First-principles data

## 4H-CSi (P63mc), cadmium-for-silicon substitution (Cd_Si), 4H, charge state -1, S = 1/2, Si(h) site, approx. C1 symmetry
r²SCAN on HSE06 geometries results
sum of C atomic spin populations: 0.89 electrons
sum of Cd atomic spin populations: 0.08 electrons
sum of Si atomic spin populations: 0.04 electrons